DFT results

1. initially clean Ag(100) after adsorption of 18.1 O atoms per nm², 1.33 nm² cell: r2SCAN+rVV10 (remark: a rebuilt layer, which a real surface needn't reach; the slab may be too thin) mean net atomic charge (Bader) before modification, surface Ag that gains 2 added O neighbours 0.01 e, mean net atomic charge (Bader) after modification, surface Ag with 2 added O neighbours 0.46 e, average initial length of the Ag–Ag back bonds left unbroken by the modification, for surface Ag atoms that bond to 2 added O 2.880 Å, mean Ag–Ag back-bond length after modification, intact back bonds of surface Ag bonded to 2 added O 3.110 Å
2. GaN(0001) with a 3:4 F:top-layer Ga ratio, after substitution of 5.7 N nm⁻² by 3 F apiece, 1.05 nm² cell: r2SCAN+rVV10 (remark: a rebuilt layer, which a real surface needn't reach; the polar slab has an unscreened field) pre-modification mean Bader charge, lifted surface Ga bonded to 3 added F 1.79 e, average Bader atomic charge after the modification, for lifted surface Ga bonded to 3 of the added F 2.17 e, mean length of the intact back bonds to F before the modification (lifted surface Ga bonded to 3 F of the added atoms) 2.177 Å, mean length of the intact back bonds to F after the modification (lifted surface Ga bonded to 3 F of the added atoms) 1.931 Å
3. diamond(100)-(2×1), with one H on each dimer atom, after replacing 15.8 H per nm² by Br, 1.01 nm² cell: r2SCAN+rVV10 (remark: a rebuilt layer, which a real surface needn't reach) pre-modification mean Bader charge, lifted surface C bonded to 1 added Br 0.01 e, average Bader atomic charge after the modification, for lifted surface C bonded to 1 of the added Br -0.05 e, mean C–C back-bond length before modification (intact bonds, lifted surface C bonded to 1 added Br) 1.538 Å, mean interatomic distance r(C–C) in the intact back bonds once the surface is modified, for a lifted surface C with 1 added Br attached 1.404 Å
4. HBr-adsorbed Cu₂O(111) (surface density 9.7 HBr nm⁻², no preadsorbed species), 1.24 nm² cell: r2SCAN+rVV10 (remark: a rebuilt layer, which a real surface needn't reach) mean net atomic charge (Bader) before modification, surface O that gains 1 added H neighbours -1.08 e, mean net atomic charge (Bader) after modification, surface O with 1 added H neighbours -1.19 e, initial mean bond distance to back-bonded Cu neighbours, intact bonds, for surface O that takes up 1 added H 1.801 Å, average length of the unbroken O–Cu back bonds after surface modification, for surface O atoms with 1 added H attached 1.893 Å
5. Ge(110), with one H on each top Ge atom, after adsorbing 8.8 H per nm², 1.36 nm² cell: r2SCAN+rVV10 (remark: a rebuilt layer, which a real surface needn't reach) pre-modification mean Bader charge, lifted surface Ge bonded to 1 added H 0.31 e, average Bader atomic charge after the modification, for lifted surface Ge bonded to 1 of the added H 0.98 e
6. amorphous InGaZnO₄ with 6.0 HCl nm⁻² adsorbed on the clean surface, 1.16 nm² cell: r2SCAN+rVV10 (remark: a rebuilt layer, which a real surface needn't reach; one patch of a glass that a learned potential made) mean net atomic charge (Bader) before modification, surface Zn that gains 1 added Cl neighbours 1.30 e, mean net atomic charge (Bader) after modification, surface Zn with 1 added Cl neighbours 1.30 e, initial mean bond distance to back-bonded O neighbours, intact bonds, for surface Zn that takes up 1 added Cl 1.970 Å, average length of the unbroken Zn–O back bonds after surface modification, for surface Zn atoms with 1 added Cl attached 1.948 Å
7. O adsorbed on clean GaAs(110), coverage 8.9 nm⁻², 1.35 nm² cell: r2SCAN+rVV10 (remark: a rebuilt layer, which a real surface needn't reach) mean net atomic charge (Bader) before modification, surface Ga that gains 1 added O neighbours 0.72 e, mean net atomic charge (Bader) after modification, surface Ga with 1 added O neighbours 1.05 e, initial mean bond distance to back-bonded As neighbours, intact bonds, for surface Ga that takes up 1 added O 2.454 Å, average length of the unbroken Ga–As back bonds after surface modification, for surface Ga atoms with 1 added O attached 2.452 Å
8. a rearranged form of bare β-Si3N4(0001), after adsorbing 18.7 H per nm², 1.50 nm² cell: r2SCAN+rVV10 (remark: a rebuilt layer, which a real surface needn't reach) pre-modification mean Bader charge, lifted surface Si bonded to 3 added H 3.11 e, average Bader atomic charge after the modification, for lifted surface Si bonded to 3 of the added H 2.91 e, Si–N bond length before modification, averaged over the intact back bonds of raised surface Si bonded to 3 added H 1.745 Å, final mean length of the Si–N back bonds that survive modification, for surface Si lifted and bonded to 3 added H 1.720 Å